DFT results

[RPBE//rev-vdW-DF2] OOH adsorbed on Ru(0001) precovered with 5.9 Cl per nm², 1.02 nm² cell (remark: the same calculation in rev-vdW-DF2 missed its lab check on clean surfaces; an adsorbed state may be short-lived; a bond is so stretched that an adsorbate may be little more than its pieces; includes a transfer of charge that depends on the cell, and is probably overstated): adsorption energy relative to that on the clean surface (positive = destabilized) = 0.61 eV